compound & space group & functional & volume per atom [Å^3/atom] \\
\hline
tetragonal OsCoCa2Si2 & P-4m2, #115 & DFT (r2SCAN) & 19.2 \\